DFT results

F-covered Ru(0001) (4.0 F atoms per nm² on the terrace), etch step *RuO + *F → RuOF(g) (the Ru is an adatom, and takes F from the terrace), 1.01 nm² surface cell by transition-state theory on r2SCAN+rVV10 (remark: not checked against measurements; a higher saddle may lie on the way; a structure isn't fully relaxed; the products lie above the transition state) => log10 of the rate constant of crossing the barrier in s⁻¹ (25 °C) 3.2, log10 of the rate constant of crossing the barrier in s⁻¹ (250 °C) 7.5, log10 of the rate constant of crossing the barrier in s⁻¹ (600 °C) 9.7
bare, siloxane-bridged (0001) surface of α-quartz SiO2, reaction BCl3 → BCl2* + Cl* (dissociative adsorption), 1.44 nm² supercell by transition-state theory on HSE06-D3(BJ)//r2SCAN+rVV10 with a CCSD(T) cluster correction (remark: r2SCAN+rVV10 missed its lab check on barriers; may be largely strain) => log10 of the rate constant of crossing the barrier in s⁻¹ (from the adsorbed state, 300 °C) -19.8, log10 of the rate constant of crossing the barrier in s⁻¹ (from the adsorbed state, 400 °C) -15.2
otherwise clean silicon(001)-2×1, strained by −3.0% in-plane, reaction SiH3* → SiH2* + H* (decomposition of an adsorbed fragment; the group's H moves to a surface Si atom that is three or more bonds from its site, and its Si atom bonds to a surface Si atom that is two bonds from its site) at the two atoms of one dimer (Si-SiH3 and Si-H), 2.22 nm² surface cell by transition-state theory on HSE06-D3(BJ)//r2SCAN+rVV10 (remark: r2SCAN+rVV10 missed its lab check on barriers; a state with two lone dangling bonds may have a lower, spin-polarized form) => log10 of the rate constant of crossing the barrier in s⁻¹ (400 °C) 3.6, log10 of the rate constant of crossing the barrier in s⁻¹ (600 °C) 5.5, log10 of the rate constant of crossing the barrier in s⁻¹ (800 °C) 6.7, log10 of the rate constant of crossing the barrier in s⁻¹ (1000 °C) 7.5
HfF4(100) with one added HfF4 unit, ligand transfer F* + Hhfac → hfac* + HF, which hands hfac to the added Hf atom (originally bonded to 6 F), 1.52 nm² surface cell by transition-state theory on HSE06-D3(BJ)//r2SCAN+rVV10 (remark: r2SCAN+rVV10 missed its lab check on barriers; a lower path may exist; the products lie above the transition state) => log10 of the rate constant of crossing the barrier in s⁻¹ (from the adsorbed state, 150 °C) 3.8, log10 of the rate constant of crossing the barrier in s⁻¹ (from the adsorbed state, 250 °C) 5.5, log10 of the rate constant of crossing the barrier in s⁻¹ (from the adsorbed state, 350 °C) 6.7
otherwise hydrogen-covered silicon (001)-(2×1) surface, reaction GeH4(g) → GeH3* + H* (dissociative adsorption; GeH3 goes to the Ge atom and H to the Si atom) at the two atoms of one dimer (bare Si and bare Ge), 2.36 nm² surface cell by transition-state theory on ωB97M-V//r2SCAN+rVV10 (remark: r2SCAN+rVV10 missed its lab check on barriers) => log10 of the rate constant of crossing the barrier in s⁻¹ (from the adsorbed state, 800 °C) 9.9, log10 of the rate constant of crossing the barrier in s⁻¹ (from the adsorbed state, 1000 °C) 10.3
hydroxylated anatase TiO2(001) with 4.7 μ1-OH per nm², etch step *Ti + *OH + HF(g) + HF(g) → *Ti-F + HF(g) + H2O(g) (HF turning OH into H2O, with a second HF as the proton's relay), 1.28 nm² surface cell by transition-state theory on RPBE//r2SCAN+rVV10 (remark: not checked against measurements; the products lie above the transition state) => log10 of the rate constant of crossing the barrier in s⁻¹ (from the adsorbed state, 25 °C) -0.9, log10 of the rate constant of crossing the barrier in s⁻¹ (from the adsorbed state, 250 °C) 4.4, log10 of the rate constant of crossing the barrier in s⁻¹ (from the adsorbed state, 600 °C) 7.3
otherwise clean AlN(11-20), reaction OH* → O* + H* (decomposition of an adsorbed fragment; the group's H moves to a surface N atom that is three or more bonds from its site, and its O atom bonds to a surface Al atom that is two bonds from its site) at two bonded surface atoms (Al-OH and N-H), 1.07 nm² supercell by transition-state theory on HSE06-D3(BJ)//r2SCAN+rVV10 (remark: r2SCAN+rVV10 missed its lab check on barriers) => log10 of the rate constant of crossing the barrier in s⁻¹ (1100 °C) 7.4, log10 of the rate constant of crossing the barrier in s⁻¹ (1350 °C) 8.2, log10 of the rate constant of crossing the barrier in s⁻¹ (1600 °C) 8.7
H-covered 4H-SiC(0001), reaction H* + H* → H2(g) (recombinative desorption) at two neighbouring top atoms (Si-H and Si-H), 0.98 nm² cell by transition-state theory on rev-vdW-DF2//r2SCAN+rVV10 (remark: r2SCAN+rVV10 missed its lab check on barriers; a spin crossing wasn't calculated) => log10 of the rate constant of crossing the barrier in s⁻¹ (1100 °C) 4.2, log10 of the rate constant of crossing the barrier in s⁻¹ (1350 °C) 6.0, log10 of the rate constant of crossing the barrier in s⁻¹ (1600 °C) 7.3
otherwise H-covered GaN(0001), reaction GaH(g) + NH2* → NH(GaH2)* (insertion in a surface bond) at a surface Ga atom, H on three top atoms in four, a neighbouring Ga bears H, 1.05 nm² cell by transition-state theory on r2SCAN+rVV10 (remark: not checked against measurements; the surface rearranged as it relaxed) => log10 of the rate constant of crossing the barrier in s⁻¹ (from the adsorbed state, 700 °C) 0.4, log10 of the rate constant of crossing the barrier in s⁻¹ (from the adsorbed state, 900 °C) 2.6, log10 of the rate constant of crossing the barrier in s⁻¹ (from the adsorbed state, 1100 °C) 4.2
otherwise clean Si(001)-2×1 with one P atom in the nearest like top site not bonded to the site, reaction SiH3* → SiH2* + H* (decomposition of an adsorbed fragment; the group's H moves to a surface Si atom that is three or more bonds from its site, and its Si atom bonds to a surface Si atom that is two bonds from its site) at the two atoms of one dimer (Si-SiH3 and Si-H), 2.36 nm² surface cell by transition-state theory on HSE06-D3(BJ)//r2SCAN+rVV10 (remark: r2SCAN+rVV10 missed its lab check on barriers; a bare dimer is flat rather than buckled in some state) => log10 of the rate constant of crossing the barrier in s⁻¹ (400 °C) 5.0, log10 of the rate constant of crossing the barrier in s⁻¹ (600 °C) 6.7, log10 of the rate constant of crossing the barrier in s⁻¹ (800 °C) 7.8, log10 of the rate constant of crossing the barrier in s⁻¹ (1000 °C) 8.5
clean Si0.75Ge0.25(001)-2×1, reaction SiH4(g) → SiH3* + H* (dissociative adsorption) at the two atoms of one dimer (bare Si and bare Si), 2.41 nm² cell by transition-state theory on HSE06-D3(BJ)//r2SCAN+rVV10 (remark: r2SCAN+rVV10 missed its lab check on barriers; one random arrangement of the alloy) => log10 of the rate constant of crossing the barrier in s⁻¹ (from the adsorbed state, 800 °C) 10.6, log10 of the rate constant of crossing the barrier in s⁻¹ (from the adsorbed state, 1000 °C) 10.8
hydroxylated monoclinic HfO2(-111), with 2.3 terminal OH and 2.3 bridging OH per nm², reaction O-Hf(C5H5)(NMe2)2* + O3 → O-Hf(C5H5)(NMe2)(NMeCH2-OOOH)* (oxidant's insertion; following O-H* + HfCp(NMe2)3 → O-Hf(C5H5)(NMe2)2* + HNMe2; the grafted Hf is bonded to two O of the surface), 1.31 nm² cell by transition-state theory on RPBE//r2SCAN+rVV10 (remark: not checked against measurements; a barrierless path may exist; a higher saddle may lie on the way; an electron probably moves on adsorption; its electronic state is in doubt; one determinant describes ozone poorly; the surface has already gained unpaired spins) => log10 of the rate constant of crossing the barrier in s⁻¹ (from the adsorbed state, 100 °C) 3.0, log10 of the rate constant of crossing the barrier in s⁻¹ (from the adsorbed state, 200 °C) 5.2, log10 of the rate constant of crossing the barrier in s⁻¹ (from the adsorbed state, 300 °C) 6.6, log10 of the rate constant of crossing the barrier in s⁻¹ (from the adsorbed state, 400 °C) 7.6